Crystal & Symmetry & Method & Result \\
\hline
ScPd9Bi2 & P4/mmm & DFT (r2SCAN) & lightness (L*) 83; CIE a* 0.00; CIE 1976 b* coordinate 2; chroma (C*_ab) 2 \\
MnRh₆Ga₅ & Cmmm, no. 65 & DFT (r2SCAN) & C11 336 GPa; C12 135 GPa; C13 155 GPa; C22 336 GPa; C23 152 GPa; C33 315 GPa \\
CuMg₃₀MnO₃₂ & P4/mmm, no. 123 & r2SCAN+U & copper 3d occupation number per atom 9.3; VBM-referenced center of mass of the occupied Cu 3d partial DOS -2.67 eV; manganese 3d occupation number per atom 5.2; VBM-referenced center of mass of the occupied Mn 3d partial DOS -2.55 eV; oxygen 2p occupation number per atom 5.5; VBM-referenced center of mass of the occupied O 2p partial DOS -3.65 eV \\
C₅H₁₂MnN₂O₉ & P1̄, no. 2 & r2SCAN+U+rVV10 & calculated rate of change of the minimum vertical gap with the natural logarithm of volume 3.71 eV; volume dependence of the magnetic moment, ∂ln m/∂ln V 0.00; bulk modulus under hydrostatic loading 19.5 GPa \\